DFT results

When AlMe2(OiPr) adsorbed on Si(100)-(2×1), with one OH and one H on each dimer, and every OH on the same side of the row (coverage 0.85 per nm², intact) is calculated with r2SCAN+rVV10, the shortest bond from adsorbate Al to surface O is 1.94 Å, the shortest hydrogen bond (O-H···O, from the surface's H to the acceptor) is 1.63 Å, the largest change in Al-O bond length on adsorption is 0.061 Å and the largest change in Al-C bond length on adsorption is 0.021 Å.
We ran ωB97X-D3(BJ) on gaseous SeO2F⁻ (singlet, anion of: fluorodioxoselenium) and found that its zero-point energy is 0.212 eV.